## zinc-blende ZnS [F-43m, no. 216], Re at the Zn position (Re_{Zn}), 25% Re substitution
r2SCAN+SOC results
remark: doubtful: the moment doesn't fit the electron count, so bands are partly filled on this k-mesh
total spin moment per cell: 0.749 μB
max. atomic spin moment ms: 0.463 μB
highest atom-resolved orbital moment mL in absolute value: 0.072 μB

## Ba2Ag2NiO2Se2 [I4/mmm, no. 139], S at the Se position (S_{Se}), site fraction 1/8
HISS results
remark: doubtful: the cells may be in different spin or electronic states, so their differences needn't come from the stated change
total spin moment per cell: 6 μB

## SrSiO3 [Pm-3m, no. 221], Rh at the Sr position (Rh_{Sr}), site fraction 1/8
r2SCAN results
total spin moment per cell: 3 μB
max. atomic spin moment ms: 2.414 μB

## monoclinic BBaLiO3 [P21/c], B-site Zn, 12.5% Zn-doped
r2SCAN results
total spin moment per cell: 1 μB
max. atomic spin moment ms: 0.313 μB

## CuBS2 [I-42d], Sn substituting for B, 1 in 8
PBEsol+D3(BJ) results
remark: doubtful
total spin moment per cell: 0.037 μB
max. atomic spin moment ms: 0.006 μB

## stannite Cu2ZnGeS4 [I-42m, no. 121], Fe at the Cu position (Fe_{Cu}), site fraction 1/10
r2SCAN results
total spin moment per cell: 3 μB
max. atomic spin moment ms: 2.753 μB

## NiWO4 [P2/c, no. 13], Sb at the Ni position (Sb_{Ni}), site fraction 1/4
AM05 results
remark: not the ground state
total spin moment per cell: 5 μB
max. atomic spin moment ms: 1.389 μB

## Cr2Si2O7 [C2/m, no. 12], Ni at the Cr position (Ni_{Cr}), site fraction 1/6
r2SCAN+rVV10 results
remark: not the ground state
total spin moment per cell: 16 μB
max. atomic spin moment ms: 2.499 μB

## MgBiO3 [R3, no. 146], Na at the Mg position (Na_{Mg}) (site 2 of 2), site fraction 1/8
PBEsol results
total spin moment per cell: 1 μB
max. atomic spin moment ms: 0.159 μB

## Ba2AuO2Cl [R-3m, no. 166], Se at the Cl position (Se_{Cl}), site fraction 1/7
r2SCAN+D3(BJ)-ATM results
total spin moment per cell: 1 μB
max. atomic spin moment ms: 0.111 μB

## Ca2CrN3 [P-1, no. 2], Na at the Ca position (Na_{Ca}) (site 1 of 2), site fraction 1/12
MS-B86bl results
total spin moment per cell: 1 μB
max. atomic spin moment ms: 0.510 μB

## WMoSTe3 [Cm, no. 8], As at the Te position (As_{Te}) (site 1 of 3), site fraction 1/12
r2SCAN+rVV10 results
remark: doubtful: the moment doesn't fit the electron count, so bands are partly filled on this k-mesh
total spin moment per cell: 0.729 μB
max. atomic spin moment ms: 0.146 μB

## K2AuSb [Cmcm, no. 63], Ge at the Sb position (Ge_{Sb}), site fraction 1/8
r2SCAN results
total spin moment per cell: 1 μB
max. atomic spin moment ms: 0.221 μB

## MgCd3Te4 [Amm2], Bi substituting for Cd (site 1 of 2), 16.7% Bi
r2SCAN results
total spin moment per cell: 0.938 μB
max. atomic spin moment ms: 0.356 μB

## VP2O7 [P1, no. 1], neutral O vacancy (Vac_{O}) (site 1 of 4), 40-atom supercell
LDA results
total spin moment per cell: 6 μB
max. atomic spin moment ms: 2.074 μB

## TiIrCoGe [I-4m2, no. 119], neutral Ti antisite on the Ge site (Ti_{Ge}), 32-atom supercell
vdW-DF-C09 results
remark: doubtful: the moment doesn't fit the electron count, so bands are partly filled on this k-mesh
total spin moment per cell: 0.813 μB
max. atomic spin moment ms: 0.235 μB

## zircon-type LuVO4, Cd at the vanadium position (Cd_{V}), site fraction 1/6
SOGGA11 results
remark: doubtful: the moment doesn't fit the electron count, so bands are partly filled on this k-mesh
total spin moment per cell: 1.666 μB
max. atomic spin moment ms: 0.252 μB

## Ca6Sn2O [Fm-3m, no. 225], neutral Sn vacancy (V_{Sn}), 36-atom supercell
PBEsol results
remark: doubtful: the moment doesn't fit the electron count, so bands are partly filled on this k-mesh
total spin moment per cell: 1.5 μB
max. atomic spin moment ms: 0.022 μB

## In2Ga2AlN5 [Cm, no. 8], neutral N self-interstitial (N_{i}), 30-atom supercell
vdW-DF-cx results
total spin moment per cell: 1.074 μB
max. atomic spin moment ms: 0.453 μB

## BiTaO4 [P-1], Fe substituting for Ta (site 2 of 2), 12.5% Fe
PBEsol results
remark: doubtful: the cell isn't fully relaxed
total spin moment per cell: 3 μB
max. atomic spin moment ms: 2.071 μB

## MnCo2Ge [Fm-3m], Ni substituting for Co, 1 in 16
PBEsol results
remark: doubtful: the smearing may have much effect on the result
total spin moment per cell: 40.82 μB

## Ga3AlNAs3 [Pm, no. 6], neutral Ga vacancy (V_{Ga}) (site 2 of 3), 32-atom supercell
LDA results
remark: doubtful
total spin moment per cell: 0.207 μB
max. atomic spin moment ms: 0.051 μB

## pyrite-type GeN2, W at the Ge position (W_{Ge}), site fraction 1/8
PBEsol results
total spin moment per cell: 2 μB
max. atomic spin moment ms: 0.999 μB

## IrRhCoAl3 [Pmm2, no. 25], neutral Ir vacancy (V_{Ir}) (next to 8 Al, 2 Co and 4 Ir), 48-atom supercell
r2SCAN results
remark: doubtful
total spin moment per cell: 2.697 μB

## Fe2TlSe2 [I4/mmm, no. 139], Zn at the Fe position (Zn_{Fe}), site fraction 1/10
r2SCAN results
total spin moment per cell: 31 μB
max. atomic spin moment ms: 3.224 μB

## Cs3CoCl5 [I4/mcm], neutral Li interstitial, 36-atom cell
r2SCAN+rVV10 results
total spin moment per cell: 11 μB
max. atomic spin moment ms: 2.514 μB

## W2Fe3Al2 [R3m, no. 160], Co at the Fe position (Co_{Fe}) (site 3 of 3), site fraction 1/12
PBEsol results
remark: doubtful: the moment doesn't fit the electron count, so bands are partly filled on this k-mesh
total spin moment per cell: 0.778 μB
max. atomic spin moment ms: 0.525 μB

## K4BaU3O12 [Im-3m, no. 229], vanadium at the U position, site fraction 1/6
PBEsol+U+D3(BJ) results
total spin moment per cell: 1 μB
max. atomic spin moment ms: 0.164 μB

## MnZn2O3 [Cc, no. 9], Se at the O position (Se_{O}) (site 1 of 3), site fraction 1/18
HLE16 results
total spin moment per cell: 0.000 μB
max. atomic spin moment ms: 4.604 μB

## RhPdNiAl [F-43m, no. 216], Zn at the Ni position (Zn_{Ni}), site fraction 1/8
r2SCAN+rVV10 results
remark: doubtful
total spin moment per cell: 7.037 μB

## Ga6As5Sb [Pmm2, no. 25], neutral As vacancy (V_{As}) (site 2 of 3), 24-atom supercell
PBEsol results
remark: doubtful: the moment doesn't fit the electron count, so bands are partly filled on this k-mesh
total spin moment per cell: 0.667 μB
max. atomic spin moment ms: 0.063 μB

## CaNb2O6 [C2/m, no. 12], neutral Ca vacancy (V_{Ca}), 36-atom supercell
PBEsol results
total spin moment per cell: 2 μB
max. atomic spin moment ms: 0.213 μB